DFT results

Crystal & Space group & Theory & Bulk modulus B [GPa] \\
\hline
tetragonal C$_{10}$H$_6$CuN$_4$NiS$_4$ & #131 & r2SCAN+rVV10 & 28 \\